Simulation summary

| compound | system | theory | remark | net growth per cycle of iridium at a deposition temperature of 100 °C [atoms/nm²] |
|---|---|---|---|---|
| thermal ALD of Ir on Ir(111) using IrCl3 and (CH3)3CNH2 | doses: 10 Pa for 2 s then 100 Pa for 10 s, with 5 s purges | a mean-field microkinetic model on rev-vdW-DF2 (worse than guessing on published processes) | this model missed its lab check; no growth of Ir; that may be false, as this functional puts deposition too far uphill; growth may be false, as a reactant would probably just condense | 0.00 |